Simulation summary

The reaction O-H* + MoO2Cl2 → O-MoO2Cl* + HCl (first ligand exchange) on Si(111), with one OH on each top Si atom (A = 1.15 nm² per surface cell) was studied in transition-state theory on HSE06-D3(BJ)//r2SCAN+rVV10 with a ωB97M-V cluster correction (remark: r2SCAN+rVV10 missed its lab check on barriers), where its log10 of the rate constant of crossing the barrier in s⁻¹ (from the adsorbed state, 400 °C) equals 6.7.